Simulation summary

Task: estimate the DFT (PBE) result for ScInAl2O6 (R3).
Answer: formation energy -2.7 eV per atom

Q: What does DFT (r2SCAN) give for the (11-20) NiPt surface (P-6m2) (8.0-Å-thick slab) (remark: doubtful: it includes the strain energy of another functional's geometry)?
A: The surface energy is 2.0 J/m².